At the PBEsol ΔSCF on r2SCAN+rVV10 geometries level, a surface Ge atom (bonded to 3 Ge, and to Co of the adsorbate; 0.5 Å below the adsorbate-free surface's top heavy atom) beside intact adsorbed dicobalt hexacarbonyl tert-butylacetylene on clean (100) surface of germanium with p(2×2) ordering of buckled dimers (coverage 0.78 × 10¹⁴ cm⁻²) (remark: its lab check passed, but had no case like this; partly dissociated, with a bond stretched by over 18%; a 3p hole stands in for the 3d one) shows a BE(Ge 3d5/2) relative to E_vac of the surface prior to adsorption (single-line experimental calibration) of 33.84 eV and a Ge 3d5/2 binding energy shift relative to the substrate peak of 0.02 eV.